Simulation summary

Compound, Symmetry, Case, Method, Remark, Result
Si-Si bond cleavage in Si(SiH₃)₂(OH)-SiH₃ (a cluster model of silicon) by F⁻ in aqueous solution, -, "1 M etchant, 2 more waters treated explicitly, associative channel", LC-ωPBE-D3(BJ)/SMD//B3LYP-D4, this method missed its lab check, "ΔG(separated reactants → reactant complex) at 25 °C 2.3 kJ mol⁻¹; ΔG_TS1 relative to the sum of the isolated reactants (Si–F bond making, T = 25 °C) 43.7 kJ mol⁻¹; relative Gibbs energy of intermediate 1 (adduct, 25 °C, separated reactants = 0) 26.1 kJ mol⁻¹; G_rel of the second TS (Si–Si bond rupture, 25 °C, zero at the isolated reactants) 67.5 kJ mol⁻¹; Gibbs free energy change at 25 °C from the separated reactants to the second intermediate, with the bond broken and a new group bonded to the central atom 63.0 kJ mol⁻¹; G_rel of the product complex (25 °C, reference: infinitely separated reactants) -49.9 kJ mol⁻¹"
"amorphous Si₃N₄ film surface with NH₂ and NH site densities of 4.3 and 4.3 nm⁻², respectively", -, "inhibitor layer of hexanethiol (bound by HexSH → C6H13S* + H*, opening a bond of the surface), supercell area of 1.16 nm²", r²SCAN+rVV10, this method missed its lab check on layers' densities and losses; one patch of a glass that a learned potential made; sensitive to the site; the slab has a lower form; this layer may not form, maximum coverage before sites run out or added molecules gain over 1.0 eV less than the first 2.6 molecules per nm²
gas-phase protolysis Pt(MeCp)(CH3)3 + HI → Pt(MeCp)(CH3)2I + CH4, -, -, ωB97X-D3(BJ), -, entropy change at 298 K and 1 bar from the separated reactants to the singlet activated complex of step 1 of 2 -173.0 J/(mol K); change in zero-point energy from the free reactants to the transition state of step 1 of 2 on the singlet surface 5.5 kJ mol⁻¹
cubic yttrium sesquioxide, -, "Hf_{Y}, lowest formation energy configuration for each q", r2SCAN, its two charges lie on unlike sites or axes; not checked against measurements, E(1+/0) - E_VBM 4.39 eV; pressure coefficient of the energy separation from the VBM up to the (+1/0) level 18 meV/GPa; pressure coefficient of the energy separation from the (+1/0) level up to the CBM 9 meV/GPa
pre-reactive complex in the gas-phase reaction of MoOCl₄ with Si(OH)(CH₃)(OSiH₃)₂ to form MoO(OSi(CH₃)(OSiH₃)₂)Cl₃ and HCl, -, singlet; second reactant: a molecular model of a silanol beside a methyl; surface modeled: a low-k organosilicate, ωB97X-D3(BJ), -, ΔS with respect to the free reactants at 298 K and 1 bar -190.4 J/(mol K); Hirshfeld charge of the first reactant fragment -0.05 e
indium gallium zinc oxide, "P2/m, No. 10", "N_{O}-N_{O}, Ga and Zn ordered in rows, charge +3, spin 1/2, on the O site with 2 Ga and 2 Zn at a mean 1.99 Å and the O site with 1 Ga and 3 In at a mean 2.15 Å, about Cs symmetry, nucleus: Zn with 3 O at 1.92 to 1.94 Å, 3.22 Å from the atom with the most spin, mean of 2 alike", r²SCAN on HSE06 geometries, -, eQV_zz/h (⁶⁷Zn) 47.0 MHz; spin density integrated over the atom's Voronoi cell 0.018 electrons
"threefold-coordinated Ge with two Si and one Ge neighbours and an unpaired dangling bond, near SiO₂ on relaxed Si₀.₂₅Ge₀.₇₅(001)", -, "1.4 Å into the Si0.25Ge0.75 from interface 1, total charge +1, reaction: Ge-H + H on an anion → bare Ge + H2", r²SCAN + harmonic transition-state theory, one path at one site in one model; only H's modes are counted; no tunnelling; the same calculation in HSE06 missed its lab check, "ratio of reverse rate constants for H and D, kr(H)/kr(D), at 125 °C 2.5; ratio of reverse rate constants for H and D, kr(H)/kr(D), at 400 °C 2.2"
gas-phase dissociative ionization e⁻ + AlMe2(OSiMe3) → AlMe(OSiMe3) + CH3⁺ + 2 e⁻, -, -, PBE0-D3(BJ)//ωB97X-D3(BJ), not checked against measurements, thermochemical threshold at 0 K 13.38 eV
polar orthorhombic (Pca21) HfO₂ with Mg on 3.12% of the cation sites and compensating vacancies on 1.56% of the O sites, -, "(111) layer under equibiaxial strain of +1%, one Hf₃₁MgO₆₃ special quasi-random cell, domain-wall-free polarization reversal through the tetragonal phase", LDA, the same calculation in r2SCAN+rVV10 missed its lab check; the tetragonal structure is distorted; real films switch at far lower fields, "forward intrinsic coercive field (maximum-slope estimate from the switching path) 15.9 MV/cm; intrinsic coercive field from the maximum slope of the switching path, backward 14.5 MV/cm"
antipolar orthorhombic (Pbca) Hf₀.₅Zr₀.₅O₂ with Ge on 6.25% of cation sites and uncompensated O vacancies on 3.12% of O sites, -, "zero external stress, random alloy modelled by one Hf₁₅Zr₁₅Ge₂O₆₂ SQS", r2SCAN, not checked against measurements, relative energy with respect to the ferroelectric Pca2_1 phase -3.8 meV per formula unit
gaseous Hdmpd⁺, -, "doublet, cation of: 2,4-dimethyl-1,3-pentadiene", ωB97X-D3(BJ), -, energy of zero-point vibrations 4.619 eV
gas-phase dissociative ionization e⁻ + Pt(CO)2(SMe2) → Pt(CO)(SMe2) + CO⁺ + 2 e⁻, -, -, PBE0-D3(BJ)//ωB97X-D3(BJ), not checked against measurements, thermochemical threshold at 0 K 15.03 eV
α-ZrSi, Pnma, "r2SCAN structure, axes b < c < a", PBEsol + Boltzmann transport with a constant relaxation time, the same calculation in r2SCAN missed its lab check on Hall coefficients for a constant mean free path; a component's sign depends on the scattering that is assumed, "normal Hall coefficient at 295 K (low field along a, negative for n-type conduction) -13.3 ×10⁻¹⁰ m³/C; ordinary low-field Hall coefficient RH for B ∥ b at 295 K (negative for electrons) -23.9 ×10⁻¹⁰ m³/C; ordinary Hall coefficient R0 in the low-field limit (T = 295 K, H ∥ c, negative for electrons) -10.7 ×10⁻¹⁰ m³/C; ordinary Hall coefficient R0 in the weak-field limit at 295 K, averaged over directions (negative for electron-like carriers) -16.0 ×10⁻¹⁰ m³/C"
methylated amorphous SiO₂ with 2.8 × 10¹⁴ Si-CH₃/cm² and 1.4 × 10¹⁴ OH/cm² (SiOCH model), -, "bis(ethylcyclopentadienyl)ruthenium adsorbed on a full inhibitor layer of hexamethyldisilazane (bound by SiMe3(NHSiMe3) + H* → SiC3H9* + SiC3H11N; 0.7 per nm²), supercell area of 1.45 nm²", r²SCAN+rVV10, not checked against measurements; one patch of a glass that a learned potential made; the slab may have a lower form, "molecular adsorption energy, E(surface + molecule) − E(surface) − E(molecule) -0.72 eV"
unsupported 4-cation-layer (100) slab cleaved from ferroelectric o-ZrO₂ (Pca21), -, "polar axis along c, in-plane lattice parameters relaxed, areas refer to the as-cut cell, clean surfaces", r²SCAN+rVV10, not checked against measurements, lower principal in-plane strain from the bulk's lattice (positive if tensile) -2.24 %; higher principal in-plane strain from the bulk's lattice (positive if tensile) 2.94 %; energy gained by relaxing the in-plane lattice 21.0 meV per cation
amorphous In-Ga-Zn oxide (In:Ga:Zn = 1:3:6), -, "O atom (bonded to 1 Ga and 2 Zn; 2.60 Å from the defect) at an O vacancy holding two H (charge +2; as one H on metal and a hydroxyl; the missing O was bonded to 1 In, 1 Ga and 2 Zn; nearest metals Ga at 1.9 Å, Zn at 2.0 Å, Zn at 2.2 Å, In at 3.1 Å and Ga at 3.5 Å)", r2SCAN, "such values missed their lab check; a learned potential made the glass; the sign means little, as η is near 1", nuclear quadrupole coupling constant C_Q of ¹⁷O 2.86 MHz; asymmetry ηQ of the quadrupole coupling tensor 0.97
hcp elemental lead, -, -, TASK, not checked against measurements; the lattice has imaginary phonons at 295 K in one or more functionals, "specific Sharvin conductance, (0001) plane 0.888 ×10¹⁵ S/m²; specific Sharvin conductance, (10-10) plane 0.822 ×10¹⁵ S/m²; specific Sharvin conductance, (11-20) plane 0.797 ×10¹⁵ S/m²; specific Sharvin conductance, (10-11) plane 0.873 ×10¹⁵ S/m²; average Sharvin conductance per unit area over all plane orientations 0.865 ×10¹⁵ S/m²"
surface reaction CH₂N* → HCN* + H* on the Al-terminated γ-TiAl(110) surface, -, -, rev-vdW-DF2, -, "C-H bond length in the transition state (breaking bond) 1.53 Å; imaginary frequency of the transition state (magnitude, rigid slab) 900 cm^-1; transition-state net Bader charge of the adsorbate -2.32 e; ΔE_ZPE‡ for the forward reaction -0.14 eV"
decomposition of the RuI adsorbate to Ru and I adatoms on ruthenium (0001), -, -, optB88-vdW//rev-vdW-DF2, the same calculation in rev-vdW-DF2 missed its lab check; a pose with a barely broken bond is lower; an earlier saddle may be higher, activation energy (Ea) relative to the adsorbed reactant state 0.04 eV
gaseous cyclo[CH2CH2CH2CH2CH2], -, 10 Pa in 100 Pa of N2, unimolecular rate theory on CCSD(T)//PBE0-D3(BJ), the same calculation in ωB97M-V missed its lab check on main-group rates; faster routes may be missing, "upper bound on the total one-step unimolecular decomposition rate constant, as log10(k/s⁻¹), at 100 °C -38.5; upper bound on the total one-step unimolecular decomposition rate constant, as log10(k/s⁻¹), at 200 °C -26.6; upper bound on the total one-step unimolecular decomposition rate constant, as log10(k/s⁻¹), at 300 °C -18.7; upper bound on the total one-step unimolecular decomposition rate constant, as log10(k/s⁻¹), at 400 °C -13.2; lower bound on decomposition temperature T_dec, defined by a total one-step unimolecular rate of 0.01 s⁻¹ 765 °C"
F-terminated amorphous Al₂O₃ (7.2 F nm⁻²), -, "F atom (bonded to Mo; F-Mo 1.82 Å; one of 4 alike) of intact adsorbed MoF6, coverage 0.90 × 10¹⁴ cm⁻²", r²SCAN ΔSCF on r²SCAN+rVV10 geometries, "its lab check passed, but had no case like this; one small patch, and a learned potential made the glass; the surface is metastable, as it has a lower form; at best metastable, as a reacted form is lower; less sure, as electrons probably drifted into a level that the hole pulls down", "F 1s core ionization energy (relative to the vacuum level of the surface with no adsorbate, calibrated using one experimental peak) 693.09 eV"
the reaction CCCHO* → CCCO* + H* on Rh(211), -, -, rev-vdW-DF2, -, "C-H bond length in the transition state (breaking bond) 1.42 Å; imaginary frequency of the transition state (magnitude, rigid slab) 371 cm^-1; transition-state net Bader charge of the adsorbate -0.59 e; ΔE_ZPE‡ for the forward reaction -0.13 eV"
N vacancy close to the Si(001)/Si₃N₄ interface, -, "0.5 Å from interface 2 into the Si, bonded to 3 Si atoms", r2SCAN, one site in one model; shallow levels aren't counted, ground-state charge state in the p-type limit (EF at the Si VBM) 1 e; stable charge state with the Fermi level at the conduction band minimum of Si -1 e
dissociative ionization of gaseous B(CO) by electron impact yielding B⁺ + CO + 2 e⁻, -, -, PBE0-D3(BJ)//ωB97X-D3(BJ), not checked against measurements, thermochemical threshold at 0 K 10.27 eV